crystal, symmetry, system, method, remark, result
NaLi₂AsO₄(010) surface, Pmn2₁, 10.4 Å thick film, r2SCAN, -, surface energy 0.5 J/m2
La5PbSiO12, C2, -, HSE06, -, volume 15 Å³/atom
NaLiZnO₂(100) surface, C2/m, 15.8 Å thick film, HISS, -, theoretical band gap 4.2 eV
Ga₂AlB₂As₅, Cm, -, HSE06, -, theoretical smallest direct gap 1.084 eV
In₆AlP₇, R3m, "Zn incorporated on the In sublattice (site 4 of 6), 16.7% Zn substitution", HSE06, -, theoretical widest gap near the Fermi level 1.015 eV; theoretical gap between filled and empty levels 0.000 eV
ZrMo₄, -, "(100)-cut slab, film thickness ~7 Å, {210}-oriented with respect to the parent cubic axes, Nb in place of the outermost Mo", HSE06, -, work function 4.2 eV
Mg₂Hg₈S₂Te₇Se, Pm, -, N12, doubtful: it includes the strain energy of another functional's geometry, formation energy -0.2 eV/atom
WSTe, Imm2, "free-standing 2D crystal, 2-layer", TASK, -, theoretical smallest direct gap 1.461 eV
AuZn₅, P6̄2m, -, HSE06, -, formation energy -0.1 eV/atom
Hf₂Ni₄ZnAl, P3̄m1, -, r2SCAN, -, volume 14 Å³/atom
ScPt4Al3, R-3m, -, PBEsol, without LO-TO splitting, highest zone-center phonon 390 cm-1
BaSe₂S(100) surface, P4̄2₁m, 10.6 Å thick film, mTASK, -, ionization potential 5.2 eV